Computed values

Task: estimate the optB88-vdW//r2SCAN+rVV10 result for the reaction [C6H6O3P]* + HfCl4 → Cl* + [C6H6O3P]HfCl3* at a full inhibitor layer of phenylphosphonic acid (bound by PhPO3H2 + OH* → PC6H5O3* + H* + H2O; 3.3 per nm²) on amorphous HfO2 with 6.7 OH per 100 Å² of surface (1.19 nm² of surface per supercell) (remark: not checked against measurements; in the adsorbed product the ligand only bridges to the surface; one patch of a glass that a learned potential made).
Answer: reaction energy before product desorption, relative to the separated reactants -1.42 eV

Q: What does rev-vdW-DF2//r2SCAN+rVV10 give for the reaction Si-H* + Ru(PhEt)(Et-chd) → Si-Ru(Et-chd)(PhEt·H)* (Ru(PhEt)(Et-chd) = (1-ethyl-1,4-cyclohexadiene)(ethylbenzene)ruthenium) on α-cristobalite SiO2(101) with 4.9 Si-H per nm² (1.63 nm² cell) (remark: not checked against measurements; the path runs on past a lower product)?
A: The reaction energy to the adsorbed products relative to the separated reactants (annealed surface) is 0.63 eV.

Q: What does optB88-vdW//r2SCAN+rVV10 give for the reaction HfCl4 → HfCl4* (between the inhibitors) at a full inhibitor layer of phenylphosphonic acid (bound by PhPO3H2 → PC6H6O3* + ½ H2; 4.7 per nm²), less one molecule per cell, on clean Cu(111) surface (1.48 nm² of surface per supercell) (remark: not checked against measurements; the inhibitors move aside, over an unknown barrier)?
A: The reaction energy before product desorption, relative to the separated reactants is -2.03 eV.

Q: What does HSE06-D3(BJ)//r2SCAN+rVV10 give for the reaction Ru(C5H5)* + H2 → RuH(C5H5)* + H* (with that H on an atom that held the fragment) on amorphous TiO2 with 4.1 OH per nm² after RuCp2 chemisorption by O-H* + RuCp2 → O-Ru(C5H5)* + CpH (1.46 nm² of surface per supercell) (remark: not checked against measurements; one patch of a glass that a learned potential made; the path runs on past a lower product)?
A: The reaction energy before product desorption, relative to the separated reactants is 0.20 eV.

Task: estimate the rev-vdW-DF2//r2SCAN+rVV10 result for the reaction MoCl5 → MoCl4* + Cl* on clean Ru(10-10) surface (0.92 nm² of surface per supercell) (remark: not checked against measurements; its electronic state is in doubt; r2SCAN+rVV10's magnetism here may be an artefact).
Answer: reaction energy before product desorption, relative to the separated reactants -7.62 eV

Q: What does rev-vdW-DF2//r2SCAN+rVV10 give for the reaction MoO2Cl2 → MoOCl2* + O* at a full inhibitor layer of butanethiol (bound by BuSH → C4H9S* + H*; 4.4 per nm²), less one molecule per cell, on clean (010) surface of orthorhombic NiSi (Pnma, b < a and b < c) (1.13 nm² of surface per supercell) (remark: not checked against measurements; the reference layer relaxed to a lower form; the slab has a lower form)?
A: The reaction energy before product desorption, relative to the separated reactants is -1.88 eV.

Q: What does HSE06-D3(BJ)//r2SCAN+rVV10 give for the reaction MoH2(PhEt)* + H2 → MoH3(PhEt·H)* on Si(100)-(2×1), with one H on each dimer atom, carrying the product of Mo(PhEt)2 → Mo(PhEt)* + PhEt (with further changes of bonds) (1.18 nm² of surface per supercell) (remark: not checked against measurements; the precursor's own reaction is doubtful)?
A: The reaction energy before product desorption, relative to the separated reactants is 0.29 eV.

Q: What does rev-vdW-DF2//r2SCAN+rVV10 give for the reaction MoCl5 → MoCl4* + Cl* at a full inhibitor layer of (dimethylamino)trimethylsilane (bound by SiMe3(NMe2) → SiC4H12N* + CH3*; 1.1 per nm²) on bare WC(0001) with W termination (0.88 nm² of surface per supercell) (remark: not checked against measurements; other bonds change too)?
A: The reaction energy before product desorption, relative to the separated reactants is -4.60 eV.

Task: estimate the optB88-vdW//r2SCAN+rVV10 result for the reaction Ru(dmbd)(CO)3 → RuC9H10O3* (in which the surface's Si-N bond parts; Ru(dmbd)(CO)3 = tricarbonyl(2,3-dimethylbutadiene)ruthenium) on amorphous Si3N4 with 4.3 F and 4.3 NH per nm² (1.16 nm² cell) (remark: not checked against measurements; its edge-sharing tetrahedra may be unusually reactive; one patch of a glass that a learned potential made; the slab has a lower form).
Answer: reaction energy before product desorption, relative to the separated reactants -0.51 eV

Task: estimate the HSE06-D3(BJ)//r2SCAN+rVV10 result for the reaction [C4H9S]* + MoO2Cl2 → Cl* + [C4H9S]MoO2Cl at a full inhibitor layer of butanethiol (bound by BuSH + OH* → C4H9S* + H2O; 5.8 per nm²), less one molecule per cell, on hydroxylated (0001) surface of hexagonal La2O3 with 10.0 OH groups per nm² (1.20 nm² of surface per supercell) (remark: not checked against measurements; other bonds change too; the slab has a lower form; the surface has many forms, and lower ones may exist).
Answer: reaction energy to the fully separated products, referenced to the separated reactants -0.03 eV

Q: What does RPBE//r2SCAN+rVV10 give for the reaction O-H* + CoCp(CO)2 → O-Co(CO)2* + CpH (CoCp(CO)2 = dicarbonyl(cyclopentadienyl)cobalt) on O-terminated TiN(111) with 1 ML O on the sites of the next N layer and H on 1/3 of the O atoms (0.93 nm² of surface per supercell) (remark: not checked against measurements; a structure isn't fully relaxed)?
A: The reaction energy before product desorption, relative to the separated reactants is 1.29 eV and the by-product desorption energy is -0.08 eV.

Q: What does optB88-vdW//r2SCAN+rVV10 give for the reaction Ge-H* + Hf(NMe2)4 → Ge-Hf(NMe2)3* + HNMe2 (Hf(NMe2)4 = tetrakis(dimethylamido)hafnium) on Si0.5Ge0.5(100) with OH on each dimer's Si and H on its Ge, on alternate sides of the row (1.22 nm² of surface per supercell) (remark: not checked against measurements; one random arrangement of the alloy)?
A: The reaction energy before product desorption, relative to the separated reactants is -1.52 eV, the reaction energy to the fully separated products, referenced to the separated reactants is -0.56 eV, the E(separated products) − E(separated reactants), with the surface annealed is -0.69 eV and the by-product desorption energy is 0.96 eV.

Q: What does optB88-vdW//r2SCAN+rVV10 give for the reaction O-H* + Ru(EtCp)2 → O-Ru(EtCp)* + EtCpH (Ru(EtCp)2 = bis(ethylcyclopentadienyl)ruthenium) at a full inhibitor layer of butylphosphonic acid (bound by BuPO3H2 + OH* → PC4H10O3* + H2O; 3.4 per nm²), less one molecule per cell, on amorphous MoO3 with 4.1 OH per nm² (a model of molybdenum's native oxide) (1.46 nm² cell) (remark: not checked against measurements; a spectator ligand has slipped on or left its metal; a structure isn't fully relaxed; one patch of a glass that a learned potential made; the reference layer relaxed to a lower form)?
A: The reaction energy before product desorption, relative to the separated reactants is 0.74 eV.

Task: estimate the optB88-vdW//r2SCAN+rVV10 result for the reaction RuCpEt(CO)2 → Ru(C5H5)(CO)2* + Et* (RuCpEt(CO)2 = dicarbonyl(cyclopentadienyl)(ethyl)ruthenium) on bare Co(0001) (0.84 nm² cell) (remark: not checked against measurements; a structure isn't fully relaxed).
Answer: reaction energy to the adsorbed products relative to the separated reactants (annealed surface) -2.67 eV

Task: estimate the rev-vdW-DF2//r2SCAN+rVV10 result for the reaction O-H* + MoO2(acac)2 → O-MoO2(acac)* + Hacac (MoO2(acac)2 = bis(acetylacetonato)dioxomolybdenum) on Cu2O(100) slab with 5.6 bridge-bonded OH per nm² (native Cu oxide model) (1.43 nm² of surface per supercell) (remark: not checked against measurements; a structure isn't fully relaxed).
Answer: reaction energy before product desorption, relative to the separated reactants -0.84 eV and by-product desorption energy 0.23 eV

Q: What does optB88-vdW//r2SCAN+rVV10 give for the reaction [C6H6N]* + HfCl4 → Cl* + [C6H6N]HfCl3 at a full inhibitor layer of aniline (bound by aniline → C6H6N* + H*; 2.7 per nm²), less one molecule per cell, on pristine amorphous Al2O3 (1.11 nm² of surface per supercell) (remark: not checked against measurements; one patch of a glass that a learned potential made)?
A: The reaction energy to the fully separated products, referenced to the separated reactants is 0.43 eV.